Q: What does DFT-PBEsol give for pyrochlore Bi2Sn2O7 (space group Fd-3m)?
A: The CBM effective mass is 0.38 m₀.

Task: estimate the DFT-PBEsol result for Cu3Ni7 (space group #12).
Answer: cell parameter a 12.57 Å, unit cell dimension b 3.489 Å, unit-cell edge length c 4.942 Å, volumetric mass density 9.394 g/cc, mean nearest-neighbor separation 2.453 Å and β (conventional cell) 101.2 degrees

Task: estimate the r2SCAN+D3(BJ) result for C6H6N2OS2 (space group #4) (at 2 gigapascals) (remark: without LO-TO splitting).
Answer: highest phonon wavenumber at q = 0 (without LO–TO splitting) 3527 cm-1

Task: estimate the PET-OMAD-S (machine-learned potential) result for CaScS2 (space group R-3m).
Answer: shear modulus (VRH average) 50.74 GPa, VRH Young's modulus 126.3 GPa, elastic stiffness c11 145.4 GPa, elastic stiffness c12 41.76 GPa, elastic stiffness c13 58.40 GPa and elastic stiffness c33 135.1 GPa

Task: estimate the vdW-DF2 result for NiMn6As2 (space group #189) (remark: doubtful).
Answer: density of states within about 0.2 eV of the Fermi energy 0.945 states/eV per atom, spin polarisation in the vicinity of the Fermi level -30.94 % and maximum site-projected spin moment 2.829 μB

Q: What does BLYP+D3 give for Al4InAsSb4 (space group #82) (at 1 gigapascals)?
A: The CBM effective mass is 0.07 m₀.

Task: estimate the SevenNet-l3i5+D3(BJ) (machine-learned potential) result for Bi2TeI (space group #166) (under biaxial strain of -1.6% in the (0001) plane).
Answer: ΔE vs. the undeformed cell 2.285 meV per atom and ⟨σ∥⟩ (tension positive) -0.632 GPa

Q: What does BEEF-vdW give for ordered Si2.5Sn1.5C (space group #8) (uniaxial strain ε = -1% along [010])?
A: The density of states within about 0.2 eV of the Fermi energy is 0.183 states/eV per atom.

Q: What does DFT-r2SCAN give for YHfNO2 (space group I212121) (at 20 GPa)?
A: The CBM effective mass is 0.55 m₀.

Q: What does PET-OMAD-S (machine-learned potential) give for ZnSr4 (space group #139)?
A: The B0 is 15 GPa.

Task: estimate the DFT (LDA) result for BiAgCs2Br6 (space group #225).
Answer: directional harmonic mean hole mass ⟨1/mh*⟩⁻¹ 0.308 m₀

Task: estimate the DFT (LDA) result for AlCuSTe (space group #24) (remark: doubtful: it includes the strain energy of another functional's geometry).
Answer: formation energy -0.56 eV atom⁻¹

Q: What does DFT-PBEsol give for CoPt2 (space group I4/mmm) (on the lattice of CoCu2)?
A: The mean nearest-neighbor separation is 2.450 Å and the average distance from the Pt site to its 12 nearest neighbors is 2.528 Å.

Task: estimate the DFT-PBEsol result for Mn3CrMo4 (space group #123) (under biaxial strain of +3% in the (001) plane).
Answer: net magnetic moment μ 0.28 μ_B/atom

Task: estimate the MACE-MPA-0 (machine-learned potential) result for TaPtF6 (space group #225).
Answer: lowest optical phonon frequency at Γ (imaginary shown as negative) -60.95 cm-1

Q: What does DFT (LDA) give for Cr4NiGaC2 (space group P-6m2) (+1.5% uniaxial strain along [11-20])?
A: The cell volume per atom is 10.2 Å^3/atom.

Q: What does DFT-PBEsol give for GaHgMn4C2 (space group #187)?
A: The formation energy is -0.12 eV atom⁻¹.

Q: What does MACE-MPA-0+D3(BJ) (machine-learned potential) give for NbLi3O4 (space group #121)?
A: The shear modulus (VRH average) is 32.05 GPa, the VRH Young's modulus is 82.87 GPa, the elastic stiffness c11 is 87.27 GPa, the elastic stiffness c12 is 55.08 GPa, the elastic stiffness c13 is 54.84 GPa and the elastic stiffness c33 is 96.97 GPa.

Task: estimate the PET-OMAD-S (machine-learned potential) result for Hg3SbI3 (space group Pm).
Answer: formation energy -0.30 eV atom⁻¹

Task: estimate the DFT-r2SCAN result for ordered MnSi0.5Ge0.5 (space group #4) ((001) in-plane biaxial strain of +1.6%, no out-of-plane cell relaxation) (remark: doubtful).
Answer: ΔE vs. the undeformed cell 6.666 meV per atom and ⟨σ∥⟩ (tension positive) 4.949 GPa

Q: What does MACE-MPA-0 (machine-learned potential) give for CoNaCs2C6N6 (space group #225) (under biaxial strain of +2.4% in the (001) plane)?
A: The cell volume per atom is 21.7 Å^3/atom.

Q: What does HSE03 give for YGe2TaO8 (space group #119) (uniaxial strain ε = +3% along [001])?
A: The calculated VBM–CBM gap is 4.80 eV.

Task: estimate the PET-MAD-S 1.6+D3(BJ) (machine-learned potential) result for Zn3HgS3Te (space group #156).
Answer: B0 63 GPa

Task: estimate the GFN1-xTB (tight binding) result for CSi5 (space group R32) (+1% biaxial strain in the (0001) plane).
Answer: ΔE vs. the undeformed cell 2.395 meV per atom and ⟨σ∥⟩ (tension positive) 2.154 GPa